Calculated properties

crystal & case & functional & shortest interfacial H–Ni bond, adsorbate H to surface Ni [angstrom] \\
\hline
atomic H adsorbed on Al/Ni-terminated NiAl(110) precovered with 5.3 Al(CH3) per nm² & 0.94 nm² cell & rev-vdW-DF2 & 1.66 \\